Simulation summary

According to r2SCAN+rVV10, MoCl5 adsorbed on a full inhibitor layer of butyl(dimethylamino)dimethylsilane (bound by SiMe2(nBu)(NMe2) + H* → SiC6H15* + C2H7N; 2.1 per nm²) on amorphous SiO$_{2}$ surface with an OH density of 4.1 nm⁻² (slab cell with a surface area of 1.45 nm²) (remark: one patch of a glass that a learned potential made; the slab has a lower form) has a nearest-neighbour distance from the molecule's Cl to surface Si of 3.53 Å, a Mo height of the precursor above the pristine layer's top heavy atom of -1.0 Å and a net Bader charge on the adsorbed molecule of -0.02 e.
At the r2SCAN+rVV10 level, SiH3Cl adsorbed on clean p(2×2)-reconstructed Si$_{0.5}$Ge$_{0.5}$(100) surface with asymmetric dimers (slab cell with a surface area of 1.22 nm²) (remark: one random arrangement of the alloy) shows a nearest-neighbour distance from the molecule's Cl to surface Si of 2.66 Å.